DFT results

[MVS] Pt2VSSe5 [No. 8], 2D sheet, 2-layer slab (remark: doubtful): electron affinity χ = 5.30 eV